Simulation summary

Q: What does DFT (r2SCAN) give for CaBi2ZrO6 (#146) (at 3 GPa)?
A: The cell volume per atom is 14.6 Å^3/atom.

Task: estimate the vdW-DF3-opt1 result for HfTiGe2O8 (#82) (at 8 GPa).
Answer: cell volume per atom 9.6 Å^3/atom

Task: estimate the DFT-PBEsol result for K3In2Br5 (#139) (under +1.12% shear between [110] and [001]).
Answer: frequency of the lowest Γ-point optical mode (negative values denote imaginary frequencies) 14.71 cm⁻¹

Task: estimate the hybrid DFT (HSE06) result for TlAsF6 (R-3).
Answer: calculated smallest direct gap 6.823 eV